Simulation summary

* BeCdGe<sub>2</sub>As<sub>4</sub> in I-4, start: r²SCAN: GW (G0W0 from r²SCAN) calculated E<sub>gap</sub> 1.15 eV
* Dy<sub>2</sub>NiPtO<sub>6</sub> in P2<sub>1</sub>/c: r²SCAN+U heat of formation -2.53 eV per atom
* caesium metavanadate (CsVO<sub>3</sub>) in Pbcm: r²SCAN+rVV10 net magnetization 0.00 Bohr magnetons per atom
* ordered CdSiAs<sub>1.5</sub>P<sub>0.5</sub> in C2: HSE06 BTE-calculated a-axis lattice thermal conductivity κ<sub>L</sub> at room temperature at the HSE06 level 8.49 W m-1 K-1, BTE-calculated LTC along the b axis at room temperature using HSE06 9.09 W m-1 K-1, lattice thermal cond. κ<sub>latt</sub> ∥ c (T = 300 K, HSE06, Boltzmann eq.) 9.83 W m-1 K-1, mean free path above which phonons carry half of the heat at room temperature (Boltzmann transport, HSE06) 333.6 nm, Tr(κ<sub>L</sub>)/3 of the isotope-pure crystal at room temperature from the phonon Boltzmann equation with HSE06 9.32 W m-1 K-1, τ<sub>4ph</sub>⁻¹/τ<sub>tot</sub>⁻¹ for heat-carrying phonons at room temperature (HSE06, Boltzmann equation) 13.1 %
* ErBiO<sub>3</sub> in Pnma: HSE06 crystallographic density D<sub>x</sub> 9.62 g/cm3, energy relative to competing phases 52 meV per atom
* NaCl-type lanthanum monoantimonide: r2SCAN shear modulus 33 GPa, Young's modulus (Y) 82 GPa
* Cs<sub>2</sub>ZnZrSe<sub>4</sub> in Fddd: r²SCAN+rVV10 net magnetization 0.00 Bohr magnetons per atom
* pyrochlore lanthanum stannate, temperature: 300: HSE06 κ<sub>ph</sub> at room temperature along the most thermally conductive direction, from the BTE at the HSE06 level 6.45 W m-1 K-1, Tr(κ<sub>L</sub>)/3 of the isotope-pure crystal at room temperature from the phonon Boltzmann equation with HSE06 6.47 W m-1 K-1, τ<sub>4ph</sub>⁻¹/τ<sub>tot</sub>⁻¹ for heat-carrying phonons at room temperature (HSE06, Boltzmann equation) 7.4 %, mean free path above which phonons carry half of the heat at room temperature (Boltzmann transport, HSE06) 114.6 nm, BTE-calculated a-axis lattice thermal conductivity κ<sub>L</sub> at room temperature at the HSE06 level 6.45 W m-1 K-1, BTE-calculated LTC along the b axis at room temperature using HSE06 6.45 W m-1 K-1
* iron(III) titanate (Fe<sub>2</sub>TiO<sub>5</sub>) in C2/c, (31-1) surface plane: r2SCAN surface energy per unit area 1.17 J/m^2
* In5SnAs3Te in P1, (110) surface: r²SCAN+rVV10 surface energy per unit area 0.71 J/m^2
* RbAgHfSe3 in P21/m: r²SCAN+rVV10 bulk elastic modulus 34 GPa
* Ag<sub>2</sub>GeS<sub>3</sub> in Cmc2<sub>1</sub>: a thermal average over PBEsol's bands (fitted to HSE06's, with spin-orbit coupling) m*<sub>cond</sub> (electrons, HSE06 bands) 0.220 m₀, hole conductivity effective mass (HSE06 bands) 1.175 m₀